Crystal  Symmetry  Functional  Volume per atom [Å³ per atom]
ScRuSb₂  P4/nmm  r²SCAN  21.1
CaMg₃Pt₂  C2/m  r²SCAN  20.6
GdNiP  P6₃/mmc  r²SCAN  17.2
Li₂CdSiS₄  I4̄  r²SCAN  20.9
CePrN₂  R3̄m  r²SCAN  16.9
La₂CoZnBi  P4/mmm  r²SCAN+rVV10  25.4
NiCr11S16  C2/m  r²SCAN  16.6
Y3PdGa3Si2  P-62m  r²SCAN  19.3